[r2SCAN meta-GGA] orthorhombic PtNa2Se2 (space group No. 36): bulk elastic modulus = 37 GPa
[r2SCAN meta-GGA] orthorhombic Ir2RhMo (space group No. 40): density of states at the Fermi level with spin-orbit coupling = 0.63 per eV per atom
[r2SCAN+rVV10] Na2SmYTe4 (space group P2/m): energy separation ΔE to the next valence band = 0.00 eV
[r2SCAN+U+rVV10] triclinic MnTl2KCl6 (space group No. 2): per-atom electron population of the occupied K(3p) states = 6.0, occupied K 3p band centre relative to the VBM = -11.87 eV, per-atom electron population of the occupied Tl(6s) states = 1.9, occupied Tl 6s band centre relative to the VBM = -2.96 eV, per-atom electron population of the occupied Tl(6p) states = 0.7, per-atom electron population of the occupied Mn(3d) states = 5.0
[r2SCAN meta-GGA] cubic AlAu2Zr3 (space group No. 227): volume-normalized absorption cross section of a small nanosphere in water (400–700 nm) = 19 μm²/μm³, volume-normalized absorption cross section of a small nanosphere in water (700–1350 nm) = 5.1 μm²/μm³
[r2SCAN meta-GGA] cubic Fe3V3C (space group No. 227): V–C nearest-neighbor distance = 2.04 Å, closest Fe–Fe contact distance = 2.36 Å
[r2SCAN meta-GGA] orthorhombic Al2Pd5La (space group No. 71): width of the photon-energy range with hyperbolic dispersion = 0.00 eV, average interband contribution to Im(ε) in the 800–2500 nm range = 32
[HSE06 hybrid DFT] orthorhombic ZnRuN5H13O2Cl4 (space group No. 36): computed min. direct gap = 4.36 eV, computed energy gap including spin-orbit interaction = 4.33 eV
[HSE06 hybrid DFT] trigonal NaKTeCl6 (space group No. 149): computed min. direct gap = 3.87 eV, computed energy gap including spin-orbit interaction = 3.43 eV, computed SOC-corrected minimum direct gap = 3.48 eV
[r2SCAN+rVV10] rhombohedral DyNd3Tl4S8 (space group No. 166): electron eff. mass (ab plane) = 0.66 m_0, electron effective mass along the c axis = 5.8 m_0
[r2SCAN meta-GGA] monoclinic Ru2NaRbO8 (space group No. 13): mean Bader atomic volume of rubidium = 26.2 Å^3, mean Bader atomic volume of sodium = 8.9 Å^3, mean Bader atomic volume of ruthenium = 11.7 Å^3, mean Bader atomic volume of oxygen = 17.4 Å^3
[r2SCAN meta-GGA] monoclinic PdLa2Si2 (space group No. 12): mean Bader atomic volume of lanthanum = 23.3 Å^3, mean Bader atomic volume of palladium = 23.6 Å^3, mean Bader atomic volume of silicon = 24.6 Å^3
[r2SCAN+rVV10] rhombohedral BiY8Sb3Te4 (space group No. 166): bulk elastic modulus = 65 GPa
[r2SCAN+rVV10] K4La3NpTe8 (space group R-3m): Np–Te nearest-neighbor distance = 3.19 Å, La–Te nearest-neighbor distance = 3.23 Å, K–Te nearest-neighbor distance = 3.51 Å
[r2SCAN meta-GGA] orthorhombic CuNiZrHf (space group No. 38): μ_0M = 0.079 T, DOS spin polarization at E_F = 26 %
[r2SCAN+rVV10] trigonal Tb2SiI2 (space group No. 164): enthalpy of formation = -1.3 eV per atom
[r2SCAN meta-GGA] YRh2Zn2 (space group P4/mbm): mean Bader atomic volume of yttrium = 14.4 Å^3, mean Bader atomic volume of rhodium = 20.2 Å^3, mean Bader atomic volume of zinc = 12.5 Å^3
[r2SCAN meta-GGA] tetragonal BiPd2Zr (space group No. 123): density of states at the Fermi level with spin-orbit coupling = 0.33 per eV per atom
[r2SCAN meta-GGA] tetragonal Zn4Sc3La (space group No. 123): enthalpy of formation = -0.3 eV per atom
[r2SCAN+rVV10] monoclinic PaCsOSe2 (space group No. 11): average Bader charge of Cs = 0.84 e, average Bader charge of Pa = 2.44 e, average Bader charge of O = -1.11 e, average Bader charge of Se = -1.08 e
[r2SCAN meta-GGA] orthorhombic GaRh2Zr2 (space group No. 71): average Bader charge of Zr = 1.56 e, average Bader charge of Rh = -1.54 e, average Bader charge of Ga = -0.05 e
[r2SCAN meta-GGA] PdAgAuBi (space group F-43m): density of states at the Fermi level with spin-orbit coupling = 0.24 per eV per atom
[r2SCAN meta-GGA] trigonal Ga3ZnY2 (space group No. 156): average Bader charge of Y = 1.59 e, average Bader charge of Zn = -0.61 e, average Bader charge of Ga = -0.85 e
[r2SCAN meta-GGA] BiAlTeO6 (space group P-31c): bulk elastic modulus = 155 GPa
[r2SCAN+rVV10] triclinic C24H22CuN4O4 (space group No. 2): hole effective mass at 5° from the normal to the ac plane = 1.9 m_0, m* of holes at 3° from the a-axis = 4.7 m_0
[r2SCAN meta-GGA] trigonal HgCu2Rb3F9 (space group No. 164): μ_0M = 0.10 T, DOS spin polarization at E_F = -100 %
[r2SCAN+rVV10] orthorhombic AuBeCsS2 (space group No. 67): energy above the ground-state hull = 10 meV per atom, crystal binding energy relative to isolated atoms = 3.94 eV per atom, mass per unit volume = 5.66 g/cm³, formation energy E_f calculated with spin–orbit coupling (SOC) = -1.013 eV per atom
[r2SCAN + spin-orbit coupling] MgCoGa (space group Imma): magnetic anisotropy constant K = 0.57 MJ/m³, anisotropy energy E_ani = 0.16 meV per magnetic atom, μ₀H_a = 3.9 T, magnetic hardness parameter √(K/(μ₀M_s²)) = 2.28, theoretical limit of the magnetic energy product (BH)_max = 28 kJ/m³, spin magnetisation = 0.37 T
[r2SCAN meta-GGA] ZnRhF6 (space group P-31c): mass per unit volume = 4.87 g/cm³
[r2SCAN meta-GGA] monoclinic Au6Ni (space group No. 12) (remark: elastically unstable): C44 = 10.5 GPa, C55 = 33.1 GPa, C66 = 17.0 GPa, C15 = 2.3 GPa, C25 = 31.7 GPa, C35 = -1.7 GPa
[r2SCAN+rVV10] Na2Tl3InBr6 (space group C2/m): enthalpy of formation = -1.2 eV per atom
[r2SCAN meta-GGA] orthorhombic Y2CaS4 (space group No. 63): enthalpy of formation = -2.4 eV per atom